First-principles data

When Ba2OsAlSe6 [No. 225] is calculated with TPSS, the formation enthalpy is -0.85 eV/atom.
When CdS [P63mc] is calculated with PBE, the formation enthalpy is -0.66 eV/atom. When CdS (α (hexagonal), P63mc) is measured, the formation enthalpy is -162 kJ/mol (298 K).
When Sc4Al3N7 [R-3m] (R-3m order with 29% unlike pairs) is calculated with MACE-MPA-0 (machine-learned potential), the formation enthalpy is -1.59 eV/atom.
When Si5C2Ge2Sn [No. 160] is calculated with rSCAN (remark: doubtful: it includes the strain energy of another functional's geometry), the formation enthalpy is 0.48 eV/atom.
When K3Cd2Cl7 [No. 139] is calculated with PET-OMat-S (machine-learned potential), the formation enthalpy is -1.67 eV/atom.
We ran PBE on AgTiS2 [No. 160] and found that its formation enthalpy is -0.84 eV/atom.
When 3C-SiC is calculated with revTPSS (remark: doubtful: it includes the strain energy of another functional's geometry), the formation enthalpy is -0.37 eV/atom. Experiment gives it a formation enthalpy of -66.88 kJ/mol (β, 298 K).
When SrFBr [P63/mmc] is calculated with PBE, the formation enthalpy is -3.06 eV/atom.
When EuIr12B6 [No. 166] is calculated with PBE+U, the formation enthalpy is -0.24 eV/atom.
When Ru4HgPb [No. 187] is calculated with PBEsol, the formation enthalpy is 0.74 eV/atom.
We ran PBE on La2Ni5Ga5 [No. 38] and found that its formation enthalpy is -0.47 eV/atom.
We ran optB88-vdW on PtPdGeSi [No. 11] (remark: doubtful: it includes the strain energy of another functional's geometry) and found that its formation enthalpy is -0.42 eV/atom.
When Li2PdSe2 [No. 71] is calculated with PBEsol, the formation enthalpy is -0.77 eV/atom.
When an atomically thin sheet of Ta3Se2S4 is calculated with PBE, the formation enthalpy is -0.99 eV/atom.
When Ga2CS [No. 160] is calculated with PBEsol (remark: doubtful), the formation enthalpy is -0.07 eV/atom.
When MgCdW2O6 [Pmn21] is calculated with PBEsol, the formation enthalpy is -1.81 eV/atom.
When GeMoCSn [No. 25] is calculated with PBE, the formation enthalpy is 0.69 eV/atom.
We ran LDA on In5Ga2N7 [No. 160] (remark: doubtful: it includes the strain energy of another functional's geometry) and found that its formation enthalpy is -0.31 eV/atom.
When an atomically thin sheet of HfSnS2Se2 is calculated with PBE, the formation enthalpy is -0.84 eV/atom.
We ran PBEsol on CdCoO2 [No. 65] (remark: doubtful: it includes the strain energy of another functional's geometry) and found that its formation enthalpy is -0.64 eV/atom.
When BaZrO2Cl2 [P4mm] is calculated with PBE (remark: doubtful: it includes the strain energy of another functional's geometry), the formation enthalpy is -2.72 eV/atom.
When SnGeSi2O8 [No. 47] is calculated with r²SCAN, the formation enthalpy is -2.22 eV/atom.
When Sn2WCrS8 [No. 25] is calculated with r²SCAN (remark: doubtful: it includes the strain energy of another functional's geometry), the formation enthalpy is -0.28 eV/atom.
When TiPd2Ir [No. 225] is calculated with optB88-vdW (remark: doubtful: it includes the strain energy of another functional's geometry), the formation enthalpy is -0.21 eV/atom.